Relaxed structures from a DFT study of a Si dangling bond (backed by two Si and one Ge) near the interface of SiO2 on Si0.75Ge0.25(110) strained to Si

They can include metastable forms and reference structures, such as a clean host or a free molecule. Learned potentials proposed many of the starting structures, and made any amorphous part.

A reaction's end (FGe24H6O73Si128, net moment 1 μB), relaxed in r2SCAN:
232
Lattice="10.8886 0 0 0 11.5491 0 -0.1192 0.8476 31.2664" pbc="T T T"
Si 1.415 4.051 0.518
Si 1.472 0.266 0.628
Si 7.929 2.166 0.627
Si 3.011 5.891 0.616
Si 7.989 6.093 0.644
H 3.767 4.544 0.743
Si 1.516 7.811 0.691
Si 2.738 9.834 0.72
Si 6.638 0.214 0.835
Si 2.851 2.17 0.757
Si 8.087 9.936 0.819
Si 6.716 4.156 0.899
Si 6.73 8.046 0.865
Si 0.002 0.292 2.521
Si 9.481 2.187 2.467
Si 10.873 4.113 2.475
Si 9.493 6.028 2.49
Ge 0.038 7.932 2.585
Si 9.555 9.911 2.629
Si 3.999 9.933 2.703
Si 5.344 0.286 2.765
Si 4.023 2.215 2.772
Ge 5.396 4.156 2.848
Si 4.056 6.112 2.756
Ge 5.422 8.04 2.822
Si 8.161 2.183 4.481
Si 1.286 4.164 4.489
Si 8.196 6.045 4.513
Si 1.24 0.275 4.552
Si 6.776 0.289 4.611
Ge 2.614 2.204 4.648
Si 2.663 6.06 4.619
Si 1.3 7.954 4.631
Ge 2.65 9.909 4.643
Ge 8.192 9.908 4.607
Si 6.866 4.12 4.68
Si 6.834 7.954 4.7
Si 10.857 0.249 6.52
Ge 9.471 2.171 6.489
Ge -0.019 4.155 6.497
Si 4.08 6.042 6.516
Si 9.498 6.092 6.478
Si 5.456 0.258 6.561
Ge 4.075 2.209 6.595
Si 5.47 4.143 6.568
Si 5.429 7.974 6.585
Si 10.858 7.989 6.564
Si 4.079 9.902 6.573
Si 9.511 9.901 6.591
Ge 8.122 6.064 8.434
Ge 1.346 0.27 8.481
Si 6.787 0.27 8.492
Si 2.702 2.223 8.537
Si 8.125 2.192 8.474
Si 1.333 4.108 8.485
Si 6.773 4.104 8.504
Ge 2.715 6.051 8.484
Si 1.335 7.997 8.488
Si 6.747 8.007 8.535
Si 2.736 9.876 8.51
Si 8.141 9.902 8.505
Si 9.486 2.189 10.4
Si -0.015 4.087 10.415
Si 4.074 6.087 10.439
Ge 9.541 6.063 10.409
Si 0.014 8.02 10.441
Si 9.51 9.902 10.42
Si -0.037 11.821 10.444
Ge 5.402 11.818 10.448
Si 4.009 2.205 10.472
Ge 5.415 4.127 10.468
Si 5.427 7.988 10.486
Si 4.034 9.864 10.476
Si 8.13 2.193 12.328
Si 2.676 2.189 12.401
Si 1.315 4.103 12.359
Si 6.78 4.096 12.421
Ge 2.673 6.065 12.36
Ge 8.133 6.053 12.396
Si 1.305 8.021 12.416
Si 6.743 7.993 12.441
Si 2.705 9.901 12.424
Ge 8.159 9.9 12.391
Si 1.341 11.807 12.364
Si 6.772 11.836 12.405
Si 4.053 2.174 14.31
Ge 9.516 2.218 14.26
Si 5.422 4.074 14.338
Si 0.005 4.152 14.306
Ge 4.096 6.067 14.338
Si 9.526 6.063 14.321
Si 5.415 11.828 14.327
Si -0.033 7.981 14.362
Si 5.423 8.033 14.398
Si 4.029 9.92 14.394
Si 9.483 9.867 14.379
Ge 0.012 11.783 14.352
Si 1.45 4.1 16.167
Ge 8.078 6.053 16.215
Si 2.772 2.169 16.267
Ge 8.199 2.197 16.28
Si 6.735 4.093 16.275
Si 2.722 6.036 16.269
Si 8.076 9.912 16.264
Si 1.349 11.849 16.338
Si 6.753 11.83 16.258
Ge 1.3 7.973 16.371
Si 6.693 8.019 16.388
Si 2.705 9.922 16.38
Si 0.19 4.198 18.092
Si 9.514 5.94 18.078
Si 4.104 2.179 18.22
Si 9.663 2.329 18.191
Si 5.43 4.109 18.242
Si 4.028 5.995 18.206
Si 9.408 9.973 18.173
Si 5.445 11.797 18.211
Si 10.66 7.978 18.262
Si -0.037 11.815 18.263
Si 5.292 7.945 18.36
Si 4.001 9.97 18.379
H 3.18 2.164 19.394
O 8.618 2.75 19.398
O 8.599 5.501 19.386
O 1.05 4.344 19.51
O 6.426 11.733 19.534
O 6.374 4.108 19.602
O 3.091 6.015 19.56
O 8.526 10.114 19.565
O 0.858 11.587 19.626
O 6.117 7.671 19.782
O 3.126 10.264 19.758
Si 7.951 4.123 19.952
Si 1.913 5.359 20.443
Si 0.274 7.939 20.543
Si 7.419 10.865 20.465
Si 1.777 10.655 20.583
O 1.004 6.562 21.023
O 1.074 9.268 21.019
H 9.837 7.975 21.189
Si 6.128 8.18 21.313
O 6.65 9.713 21.302
O 8.234 4.11 21.516
O 8.07 11.908 21.511
O 2.531 4.555 21.687
O 1.991 11.486 21.94
O 4.649 8.195 21.99
O 7.016 7.2 22.271
O 3.109 2.139 22.578
O 4.977 4.005 22.607
Si 3.378 3.723 22.754
Si 7.703 0.836 23.013
O 6.609 2.015 23.047
Si 8.732 4.588 22.956
O 9.21 6.144 23
Si 2.109 1.004 23.145
O 9.984 3.708 23.437
Si 8.135 7.271 23.46
O 0.727 1.692 23.636
Si 6.096 3.422 23.64
Si 4.484 8.334 23.597
O 8.462 8.865 23.601
O 9.051 1.262 23.763
O 7.031 11.154 23.784
O 7.394 4.37 23.867
O 3.261 9.304 23.962
Si 10.223 2.283 24.17
O 4.146 6.871 24.224
O 5.876 8.895 24.224
O 2.946 4.081 24.284
Si 7.279 9.695 24.381
O 2.722 11.803 24.444
H 0.408 9.219 24.783
O 0.82 10.085 24.764
Si 2.415 10.288 24.933
O 7.867 6.873 25.031
O 5.34 3.28 25.078
Si 3.894 3.822 25.584
O 10.114 2.533 25.775
Si 3.639 6.725 25.76
O 2.033 6.976 25.846
O 7.694 9.888 25.932
O 10.325 7.174 26.123
O 9.094 4.902 26.326
O 4.023 5.259 26.333
Si 8.84 6.5 26.277
H 6.933 0.721 26.502
O 3.225 2.717 26.538
O 2.867 10.057 26.475
O 4.389 7.889 26.584
Si 9.45 3.445 26.935
Si 0.838 7.026 26.929
O 5.353 10.378 26.948
Si 6.876 10.878 26.94
Si 4.136 9.368 27.202
O 8.109 2.818 27.606
O 8.173 7.075 27.627
O 1.365 1.278 27.809
O 0.898 5.72 27.854
O 1.065 8.269 27.926
Si 2.634 2.265 27.96
O 10.464 3.561 28.194
O 7.488 10.736 28.435
O 9.863 11.954 28.535
O 3.745 1.463 28.825
O 2.148 3.592 28.765
Si 0.771 4.441 28.809
O 7.347 4.99 28.835
O 4.002 9.114 28.788
O 9.721 9.352 28.774
Si 7.422 3.396 28.96
Si 7.419 6.586 28.967
O 5.947 7.258 29.038
Si 0.531 12.08 28.97
O 5.911 2.851 29.064
Si 0.404 9.133 29.101
Si 8.942 10.735 29.102
O 1.128 10.581 29.163
Si 4.795 8.12 29.792
Si 4.8 2.045 29.904
O 8.281 2.988 30.291
O 0.47 4.863 30.346
O 8.301 6.957 30.294
O 0.628 1.284 30.406
O 3.67 7.201 30.491
O 0.546 8.444 30.558
O 8.858 10.887 30.703
O 5.551 0.89 30.754
H 3.562 10.734 30.847
O 3.969 2.979 30.927
F 5.611 5.119 30.881
O 5.539 9.038 30.892

A reaction's end (FGe24H6O73Si128, net moment 1 μB), relaxed in HSE06:
232
Lattice="10.8886 0 0 0 11.5491 0 -0.1192 0.8476 31.2664" pbc="T T T"
Si 1.526 4.125 0.545
Si 1.509 0.33 0.631
Si 7.969 6.09 0.638
Si 7.944 2.17 0.652
Si 2.887 6.066 0.712
Si 1.47 7.909 0.686
Si 2.733 9.889 0.734
Si 2.907 2.222 0.773
Si 8.085 9.956 0.83
Si 6.633 0.229 0.876
Si 6.733 4.14 0.904
Si 6.724 8.06 0.856
Si 0.023 0.32 2.52
Si 9.508 2.214 2.468
Si 0.025 4.138 2.454
Si 9.491 6.033 2.478
Ge 0.018 7.959 2.597
Si 9.559 9.945 2.633
Si 4.027 6.06 2.748
Si 4 9.913 2.714
Si 5.351 0.26 2.804
Si 4.039 2.184 2.796
Ge 5.391 4.129 2.82
Ge 5.403 7.999 2.809
Si 8.165 2.205 4.468
Si 1.284 4.173 4.493
Si 8.202 6.05 4.502
Si 1.246 0.279 4.555
Si 6.79 0.303 4.631
Si 2.668 6.056 4.631
Si 1.305 7.954 4.631
Ge 8.191 9.918 4.608
Ge 2.614 2.213 4.658
Si 6.859 4.137 4.669
Si 6.834 7.955 4.684
Ge 2.654 9.911 4.654
Si 10.853 0.252 6.515
Ge 9.467 2.178 6.483
Ge -0.019 4.16 6.499
Si 4.088 6.051 6.519
Si 9.498 6.097 6.47
Si 5.464 0.268 6.571
Ge 4.082 2.219 6.6
Si 5.477 4.154 6.566
Si 5.44 7.98 6.579
Si 10.862 7.989 6.562
Si 4.092 9.908 6.576
Si 9.515 9.899 6.588
Ge 8.126 6.071 8.427
Ge 1.349 0.275 8.475
Si 6.796 0.275 8.497
Si 2.705 2.23 8.538
Si 8.129 2.197 8.473
Si 1.338 4.114 8.484
Si 6.779 4.109 8.501
Ge 2.72 6.059 8.483
Si 1.341 8.005 8.483
Si 6.752 8.016 8.531
Si 2.743 9.881 8.507
Si 8.148 9.907 8.502
Si 9.492 2.194 10.395
Si -0.008 4.091 10.411
Si 4.081 6.095 10.436
Ge 9.55 6.07 10.4
Si 0.022 8.03 10.435
Si 9.517 9.908 10.415
Si -0.032 11.827 10.44
Ge 5.407 11.822 10.449
Si 4.013 2.209 10.47
Ge 5.419 4.131 10.464
Si 5.433 7.995 10.483
Si 4.038 9.867 10.474
Si 8.137 2.199 12.32
Si 2.68 2.193 12.395
Si 1.323 4.107 12.35
Si 6.787 4.099 12.414
Ge 2.678 6.073 12.356
Ge 8.14 6.06 12.386
Si 1.311 8.03 12.409
Si 6.747 7.999 12.437
Si 2.712 9.907 12.419
Ge 8.166 9.906 12.388
Si 1.348 11.81 12.357
Si 6.78 11.842 12.403
Ge 9.527 2.222 14.249
Si 4.06 2.176 14.298
Si 5.427 4.076 14.326
Si 0.015 4.16 14.294
Ge 4.105 6.073 14.333
Si 9.537 6.071 14.308
Ge 0.022 11.784 14.346
Si 5.422 11.831 14.322
Si -0.023 7.987 14.354
Si 5.431 8.043 14.395
Si 4.036 9.927 14.388
Si 9.489 9.869 14.376
Si 1.466 4.103 16.147
Ge 8.078 6.062 16.193
Si 2.786 2.173 16.255
Ge 8.206 2.197 16.267
Si 6.746 4.094 16.254
Si 2.733 6.04 16.268
Si 8.081 9.914 16.26
Si 6.759 11.831 16.251
Si 1.363 11.854 16.33
Ge 1.31 7.978 16.364
Si 6.692 8.027 16.39
Si 2.716 9.929 16.373
Si 9.519 5.941 18.048
Si 0.195 4.201 18.059
Si 4.124 2.184 18.201
Si 9.677 2.332 18.172
Si 5.455 4.108 18.221
Si 4.044 5.986 18.203
Si 10.659 7.979 18.245
Si 9.417 9.982 18.165
Si 5.457 11.799 18.207
Si -0.023 11.82 18.252
Si 5.286 7.95 18.366
Si 4.002 9.982 18.378
H 3.203 2.179 19.375
O 8.652 2.754 19.393
O 8.614 5.499 19.357
O 1.047 4.347 19.477
O 6.436 11.733 19.531
O 6.402 4.099 19.576
O 3.123 5.964 19.564
O 8.543 10.134 19.559
O 0.86 11.597 19.623
O 6.098 7.686 19.797
O 3.128 10.29 19.753
Si 7.976 4.125 19.931
Si 1.916 5.339 20.421
Si 0.285 7.929 20.521
Si 7.434 10.874 20.46
Si 1.773 10.658 20.575
O 1.029 6.559 20.992
O 1.083 9.26 20.983
H 9.861 7.957 21.191
Si 6.121 8.204 21.322
O 6.67 9.722 21.296
O 8.261 4.13 21.495
O 8.081 11.909 21.518
O 2.487 4.511 21.672
O 4.642 8.248 21.995
O 1.952 11.461 21.956
O 6.988 7.227 22.3
O 3.072 2.1 22.592
O 4.934 3.968 22.577
Si 3.339 3.683 22.732
Si 7.696 0.832 23.013
O 6.6 2.009 23.019
Si 8.709 4.597 22.95
O 9.173 6.155 23.022
Si 2.065 0.974 23.163
O 9.943 3.71 23.464
Si 8.099 7.276 23.496
O 0.69 1.684 23.642
Si 6.07 3.41 23.6
Si 4.459 8.361 23.597
O 8.425 8.866 23.665
O 9.02 1.269 23.796
O 7.345 4.38 23.819
O 7.012 11.158 23.779
O 3.228 9.306 23.984
Si 10.197 2.286 24.194
O 4.108 6.886 24.195
O 2.918 4.055 24.265
O 5.835 8.916 24.253
Si 7.239 9.713 24.415
O 2.671 11.785 24.475
H 0.396 9.19 24.845
O 0.802 10.056 24.844
O 5.321 3.264 25.041
Si 2.396 10.27 24.984
O 7.833 6.858 25.06
Si 3.874 3.784 25.543
Si 3.594 6.731 25.718
O 10.121 2.536 25.799
O 1.999 6.977 25.841
O 7.607 9.935 25.968
O 10.301 7.138 26.132
O 9.062 4.877 26.316
O 4 5.248 26.274
Si 8.817 6.471 26.291
O 2.883 10.012 26.512
H 6.678 12.26 26.496
O 3.244 2.722 26.556
O 4.368 7.833 26.588
Si 0.811 7.022 26.941
Si 9.456 3.448 26.961
Si 6.784 10.892 27
O 5.326 10.262 27.183
Si 4.089 9.267 27.295
O 8.129 2.82 27.644
O 8.172 7.019 27.658
O 1.403 1.259 27.804
H 4.271 5.201 27.887
O 0.937 5.726 27.863
O 0.999 8.276 27.924
Si 2.647 2.266 27.98
O 10.451 3.623 28.224
O 7.5 10.877 28.444
O 9.888 12.011 28.564
O 2.113 3.564 28.769
Si 0.786 4.465 28.841
F 4.32 5.135 28.82
O 9.688 9.418 28.754
O 3.763 1.507 28.867
O 3.881 8.882 28.854
Si 7.471 3.372 29.022
O 7.349 4.967 28.953
Si 7.459 6.562 29.028
Si 0.559 12.096 28.979
O 5.983 2.79 29.11
O 6.006 7.256 29.124
Si 0.36 9.164 29.094
O 1.125 10.588 29.149
Si 8.943 10.81 29.113
Si 4.819 2.082 29.949
Si 4.812 8.039 29.887
O 8.343 2.955 30.336
O 8.373 6.954 30.321
O 0.678 1.304 30.405
O 0.562 4.913 30.377
O 0.49 8.51 30.56
O 8.849 10.922 30.713
O 5.501 0.913 30.833
O 3.861 7.059 30.75
O 4.03 3.079 30.946
O 5.541 9.089 30.876
H 3.557 10.744 30.861

A reaction's end (FGe24H6O73Si128, net moment 1 μB), relaxed in HSE06:
232
Lattice="10.8886 0 0 0 11.5491 0 -0.1192 0.8476 31.2664" pbc="T T T"
Si 1.592 4.071 0.482
Si 7.927 2.174 0.638
Si 7.98 6.096 0.644
Si 1.462 0.303 0.659
Si 2.901 6.117 0.678
Si 1.428 7.908 0.694
Si 2.707 9.875 0.741
Si 6.643 0.212 0.844
Si 2.904 2.14 0.811
Si 8.106 9.956 0.832
Si 6.7 4.157 0.904
Si 6.752 8.07 0.862
Si 0.02 4.132 2.445
Si -0.009 0.32 2.538
Si 9.483 2.223 2.471
Si 9.495 6.024 2.483
Ge 0.001 7.957 2.609
Si 9.55 9.942 2.649
Si 4.039 6.03 2.716
Si 3.989 9.899 2.709
Si 5.359 0.235 2.78
Si 4.055 2.16 2.814
Ge 5.398 7.986 2.791
Ge 5.409 4.106 2.86
Si 8.156 2.189 4.478
Si 1.279 4.162 4.478
Si 8.201 6.045 4.506
Si 1.238 0.277 4.557
Si 6.781 0.287 4.623
Si 2.667 6.044 4.598
Si 1.305 7.943 4.627
Ge 2.645 9.906 4.65
Ge 8.179 9.904 4.615
Ge 2.611 2.204 4.66
Si 6.868 4.128 4.698
Si 6.822 7.943 4.676
Si 10.85 0.242 6.518
Ge 9.467 2.168 6.484
Ge -0.019 4.152 6.49
Si 4.08 6.043 6.5
Si 9.499 6.091 6.47
Si 5.455 0.258 6.564
Ge 4.076 2.21 6.602
Si 5.468 4.147 6.575
Si -0.025 7.981 6.56
Si 5.43 7.972 6.571
Si 4.082 9.9 6.572
Si 9.513 9.888 6.587
Ge 8.123 6.065 8.425
Ge 1.345 0.268 8.476
Si 6.791 0.267 8.488
Si 2.699 2.224 8.538
Si 8.124 2.191 8.469
Si 1.333 4.108 8.479
Si 6.775 4.104 8.503
Ge 2.715 6.052 8.469
Si 1.337 7.999 8.481
Si 6.746 8.009 8.523
Si 2.738 9.874 8.506
Si 8.144 9.899 8.499
Si 9.488 2.19 10.391
Si -0.013 4.087 10.407
Si 4.076 6.09 10.425
Ge 9.545 6.066 10.398
Si 0.017 8.026 10.432
Si 9.511 9.903 10.412
Si -0.038 11.822 10.437
Ge 5.404 11.818 10.442
Si 4.009 2.205 10.468
Ge 5.414 4.128 10.463
Si 5.429 7.99 10.476
Si 4.036 9.863 10.47
Si 8.132 2.197 12.316
Si 1.318 4.105 12.347
Ge 2.674 6.071 12.347
Si 2.675 2.19 12.392
Si 6.783 4.097 12.412
Ge 8.135 6.057 12.384
Si 1.306 8.028 12.404
Si 6.743 7.996 12.432
Si 2.708 9.904 12.414
Ge 8.16 9.903 12.384
Si 1.345 11.807 12.352
Si 6.775 11.84 12.397
Ge 9.524 2.223 14.244
Si 4.055 2.176 14.294
Si 5.423 4.076 14.323
Si 0.011 4.16 14.292
Ge 4.1 6.073 14.325
Si 9.533 6.069 14.304
Si -0.028 7.986 14.349
Ge 0.017 11.784 14.339
Si 5.417 11.832 14.315
Si 5.426 8.041 14.389
Si 4.032 9.926 14.382
Si 9.485 9.868 14.371
Si 1.46 4.106 16.148
Si 2.78 2.175 16.249
Ge 8.078 6.062 16.192
Si 6.756 11.834 16.243
Ge 8.203 2.201 16.262
Si 6.742 4.097 16.251
Si 2.728 6.042 16.26
Si 8.076 9.916 16.254
Si 1.358 11.855 16.321
Ge 1.302 7.979 16.359
Si 6.691 8.027 16.383
Si 2.709 9.929 16.365
Si 0.197 4.207 18.069
Si 9.518 5.945 18.051
Si 4.117 2.185 18.195
Si 9.674 2.339 18.169
Si 5.446 4.11 18.215
Si 4.039 5.992 18.195
Si 10.654 7.987 18.243
Si 9.41 9.988 18.161
Si -0.029 11.825 18.241
Si 5.45 11.801 18.196
Si 5.285 7.952 18.359
Si 3.999 9.982 18.365
H 3.196 2.18 19.369
O 8.642 2.757 19.382
O 8.605 5.501 19.353
O 1.049 4.354 19.487
O 6.426 11.734 19.519
O 6.393 4.102 19.569
O 3.115 5.981 19.552
O 8.537 10.144 19.553
O 0.861 11.603 19.606
O 3.126 10.29 19.74
O 6.096 7.688 19.787
Si 7.966 4.127 19.926
Si 1.918 5.356 20.425
Si 0.283 7.946 20.519
Si 7.423 10.88 20.454
Si 1.775 10.671 20.563
O 1.026 6.576 20.988
O 1.079 9.278 20.98
H 9.856 7.975 21.183
Si 6.127 8.199 21.316
O 6.662 9.723 21.286
O 8.249 4.126 21.489
O 8.061 11.924 21.506
O 2.505 4.551 21.681
O 1.964 11.49 21.93
O 4.656 8.223 22.003
O 7.014 7.225 22.277
O 3.068 2.138 22.573
O 4.948 3.988 22.588
Si 3.351 3.717 22.746
Si 8.714 4.6 22.938
Si 7.688 0.841 23.008
O 6.597 2.019 23.039
O 9.193 6.153 22.996
Si 2.072 1.004 23.139
O 9.949 3.711 23.444
Si 8.127 7.281 23.471
O 0.691 1.691 23.626
Si 6.076 3.427 23.618
Si 4.482 8.354 23.607
O 8.455 8.872 23.626
O 9.024 1.268 23.778
O 7.361 4.39 23.822
O 7.015 11.154 23.765
O 3.271 9.334 23.969
Si 10.197 2.289 24.176
O 4.117 6.898 24.229
O 5.876 8.897 24.241
O 2.936 4.079 24.277
Si 7.271 9.709 24.389
O 2.684 11.811 24.442
H 0.425 9.196 24.81
O 0.822 10.066 24.783
Si 2.411 10.297 24.944
O 7.874 6.872 25.04
O 5.333 3.294 25.06
Si 3.89 3.831 25.571
O 10.109 2.543 25.781
Si 3.622 6.736 25.765
O 2.02 6.985 25.88
O 7.672 9.937 25.936
O 10.318 7.164 26.163
O 9.084 4.9 26.334
O 4.015 5.267 26.315
Si 8.833 6.494 26.291
H 6.833 0.753 26.46
O 3.237 2.728 26.536
O 2.877 10.065 26.481
O 4.378 7.889 26.593
Si 6.845 10.921 26.938
Si 9.465 3.456 26.951
Si 0.831 7.042 26.968
O 5.349 10.361 27.012
Si 4.125 9.358 27.226
O 8.131 2.833 27.635
O 8.145 7.052 27.637
O 1.382 1.307 27.83
O 0.919 5.762 27.921
O 1.036 8.304 27.942
Si 2.656 2.285 27.963
O 10.491 3.598 28.195
O 7.493 10.852 28.418
O 9.872 12.024 28.569
O 9.696 9.425 28.731
O 3.77 1.476 28.816
O 2.175 3.614 28.759
Si 0.798 4.458 28.841
O 3.975 9.072 28.808
O 7.327 4.984 28.9
Si 7.438 3.392 28.99
Si 7.409 6.579 28.988
Si 0.541 12.123 28.993
O 5.935 2.835 29.094
O 5.934 7.24 29.071
Si 0.364 9.187 29.094
Si 8.934 10.806 29.098
O 1.115 10.618 29.168
Si 4.833 8.156 29.83
Si 4.822 2.018 29.914
O 8.3 2.981 30.314
O 8.3 6.964 30.301
O 0.651 1.321 30.428
O 0.513 4.844 30.391
O 0.462 8.525 30.562
O 3.778 7.279 30.673
O 8.846 10.904 30.701
O 5.576 0.862 30.756
O 5.642 9.127 30.83
H 3.531 10.742 30.867
O 3.994 2.913 30.964
F 5.49 5.121 30.983
H 2.823 5.309 30.957
